DFT results

rVV10 predicts that ScSb3Se4Te2 in Pm, No. 6 has a softest optical mode frequency at q = 0 (negative if unstable) of 45.22 cm-1.

r2SCAN predicts that La2Pt2Al in Immm, No. 71 (fixed La2Ni2Al cell) has a softest optical mode frequency at q = 0 (negative if unstable) of 82.93 cm-1.

PET-MAD-S 1.6 (machine-learned potential) gives ZrAuCu4 in F-43m, No. 216 (+0.8% biaxial strain parallel to (111)) a softest optical mode frequency at q = 0 (negative if unstable) of 99.31 cm-1.

PBEsol gives KB3S5 in P1, No. 1 (+2.4% [010] uniaxial strain) a softest optical mode frequency at q = 0 (negative if unstable) of 66.62 cm-1.

LDA gives In3AlPAs3 in R3m, No. 160 a softest optical mode frequency at q = 0 (negative if unstable) of 37.03 cm-1.

MACE-MPA-0 (machine-learned potential) gives MgSiO3 post-perovskite in Cmcm, No. 63 a softest optical mode frequency at q = 0 (negative if unstable) of 194.3 cm-1.

r2SCAN predicts that ScNb3Zr2 in P-62m, No. 189 (fixed ScHf3Zr2 cell) has a softest optical mode frequency at q = 0 (negative if unstable) of -35.54 cm-1.

PET-OMAD-S (machine-learned potential) predicts that Na2CdGeTe2Se2 in C2, No. 5 (fixed Ag2CdGeTe2Se2 cell) has a softest optical mode frequency at q = 0 (negative if unstable) of 29.46 cm-1.

SOGGA gives In4N3As in P3m1, No. 156 a softest optical mode frequency at q = 0 (negative if unstable) of 30.75 cm-1.

rVV10 gives NbReSSe3 in P3m1, No. 156 a softest optical mode frequency at q = 0 (negative if unstable) of 23.92 cm-1.

PBEsol predicts that ordered Sn0.5Ge0.5 in Pmna, No. 53 (+2% [010] uniaxial strain) has a softest optical mode frequency at q = 0 (negative if unstable) of 33.22 cm-1.

PBEsol predicts that Mg2Cd4S3Se3 in P3m1 (-1% biaxial strain in the (0001) plane) has a softest optical mode frequency at q = 0 (negative if unstable) of 22.71 cm-1.

PBEsol gives Hf2SnGeO8 in C222, No. 21 a softest optical mode frequency at q = 0 (negative if unstable) of 108.6 cm-1, an average high-frequency dielectric constant of 4.238 and a mean long-wavelength refractive index of 2.058.

HSE06 gives Na4SrP2 in R-3m, No. 166 a softest optical mode frequency at q = 0 (negative if unstable) of 82.63 cm-1.

PBEsol predicts that Cs2SI4 in I4/mmm, No. 139 has a softest optical mode frequency at q = 0 (negative if unstable) of 14.89 cm-1, an average high-frequency dielectric constant of 4.113 and a mean long-wavelength refractive index of 2.028.

PET-OMAD-S (machine-learned potential) gives Ag5In in P4/mmm a softest optical mode frequency at q = 0 (negative if unstable) of 67.27 cm-1.